amorphous Ge8Sb40Se52 (at.%); r2SCAN+rVV10 (remark: a learned potential made the glass); mean Born charge (Ge) 2.42 e; mean Born charge (Sb) 2.26 e; mean Born charge (Se) -2.09 e
amorphous Ga26Ge12Te62; r2SCAN+rVV10 (remark: a learned potential made the glass); mean Born charge (Ga) 2.30 e; mean Born charge (Ge) 2.09 e; mean Born charge (Te) -1.39 e
glassy silicon zirconium oxynitride (Si$_{0.81}$Zr$_{0.19}$O$_{0.528}$N$_{0.981}$); r2SCAN+rVV10 (remark: a learned potential made the glass); mean Born charge (N) -2.48 e; mean Born charge (O) -2.10 e; mean Born charge (Si) 3.32 e; mean Born charge (Zr) 4.48 e
amorphous HfO2-ZrO2 (molar ratio 56:44); r2SCAN+rVV10 (remark: a learned potential made the glass); mean Born charge (Hf) 5.04 e; mean Born charge (O) -2.54 e; mean Born charge (Zr) 5.14 e
amorphous La73Hf27 oxynitride with 6% N; r2SCAN+rVV10 (remark: a learned potential made the glass); mean Born charge (Hf) 4.63 e; mean Born charge (La) 4.11 e; mean Born charge (N) -3.13 e; mean Born charge (O) -2.65 e
amorphous SnO2-ZnO (molar ratio 64:36); r2SCAN+rVV10 (remark: a learned potential made the glass); mean Born charge (O) -2.06 e; mean Born charge (Sn) 4.05 e; mean Born charge (Zn) 2.22 e
amorphous ZnO–SiO2–WO3–SnO2 (35 mol% ZnO, 30 mol% SiO2, 20 mol% WO3, 15 mol% SnO2); r2SCAN+rVV10 (remark: a learned potential made the glass); mean Born charge (O) -1.78 e; mean Born charge (Si) 3.34 e; mean Born charge (Sn) 3.99 e; mean Born charge (W) 4.62 e; mean Born charge (Zn) 2.21 e
amorphous Te50S40Si10; r2SCAN+rVV10 (remark: a learned potential made the glass); mean Born charge (S) -1.53 e; mean Born charge (Si) 2.86 e; mean Born charge (Te) 0.66 e
amorphous In20Ge37Se43 (at.%); r2SCAN+rVV10 (remark: a learned potential made the glass); mean Born charge (Ge) 1.21 e; mean Born charge (In) 3.01 e; mean Born charge (Se) -2.46 e
amorphous Al0.54La0.46O1.21N0.2; r2SCAN+rVV10 (remark: a learned potential made the glass); mean Born charge (Al) 2.59 e; mean Born charge (La) 3.99 e; mean Born charge (N) -2.56 e; mean Born charge (O) -2.27 e
amorphous Al2O3–SiO2–P2O5 (31.5 mol% Al2O3, 60.1 mol% SiO2, 8.4 mol% P2O5); r2SCAN+rVV10 (remark: a learned potential made the glass); mean Born charge (Al) 2.74 e; mean Born charge (O) -1.65 e; mean Born charge (P) 3.53 e; mean Born charge (Si) 3.19 e
amorphous Al0.54Ba0.25Si0.16Sr0.05O1.19N0.16; r2SCAN+rVV10 (remark: a learned potential made the glass); mean Born charge (Al) 2.50 e; mean Born charge (Ba) 2.63 e; mean Born charge (N) -2.15 e; mean Born charge (O) -1.90 e; mean Born charge (Si) 2.96 e; mean Born charge (Sr) 2.42 e
amorphous Al0.6Si0.25Sc0.15O0.65N0.65; r2SCAN+rVV10 (remark: a learned potential made the glass); mean Born charge (Al) 2.73 e; mean Born charge (N) -2.42 e; mean Born charge (O) -2.10 e; mean Born charge (Sc) 3.48 e; mean Born charge (Si) 3.13 e
amorphous Si0.81B0.19O0.76N0.76; r2SCAN+rVV10 (remark: a learned potential made the glass; the cells have voids); mean Born charge (B) 1.97 e; mean Born charge (N) -2.11 e; mean Born charge (O) -1.80 e; mean Born charge (Si) 3.21 e
amorphous Ti43Nb36Ta21 oxide; r2SCAN+rVV10 (remark: a learned potential made the glass); mean Born charge (Nb) 6.54 e; mean Born charge (O) -2.60 e; mean Born charge (Ta) 6.60 e; mean Born charge (Ti) 5.31 e
amorphous Si21Se79; r2SCAN+rVV10 (remark: a learned potential made the glass); mean Born charge (Se) -0.59 e; mean Born charge (Si) 2.22 e
amorphous In2O3–HfO2 (60 mol% In2O3, 40 mol% HfO2); r2SCAN+rVV10 (remark: a learned potential made the glass); mean Born charge (Hf) 4.90 e; mean Born charge (In) 3.31 e; mean Born charge (O) -2.28 e
amorphous Ti71Al29 oxide; r2SCAN+rVV10 (remark: a learned potential made the glass); mean Born charge (Al) 3.29 e; mean Born charge (O) -2.40 e; mean Born charge (Ti) 4.93 e
amorphous GeS2; r2SCAN+rVV10 (remark: a learned potential made the glass); mean Born charge (Ge) 2.52 e; mean Born charge (S) -1.26 e
amorphous Hf75Mg25 oxide; r2SCAN+rVV10 (remark: a learned potential made the glass); mean Born charge (Hf) 4.86 e; mean Born charge (Mg) 2.16 e; mean Born charge (O) -2.39 e
amorphous Al0.76Zr0.24O0.81N0.54; r2SCAN+rVV10 (remark: a learned potential made the glass); mean Born charge (Al) 2.77 e; mean Born charge (N) -2.59 e; mean Born charge (O) -2.23 e; mean Born charge (Zr) 4.59 e
amorphous Ge16As17Se67 (at.%); r2SCAN+rVV10 (remark: a learned potential made the glass); mean Born charge (As) 1.71 e; mean Born charge (Ge) 2.46 e; mean Born charge (Se) -1.03 e
amorphous Zr57Hf43 oxide; r2SCAN+rVV10 (remark: a learned potential made the glass); mean Born charge (Hf) 5.07 e; mean Born charge (O) -2.56 e; mean Born charge (Zr) 5.17 e
amorphous SnO2-ZnO (molar ratio 63:37); r2SCAN+rVV10 (remark: a learned potential made the glass); mean Born charge (O) -2.06 e; mean Born charge (Sn) 4.04 e; mean Born charge (Zn) 2.23 e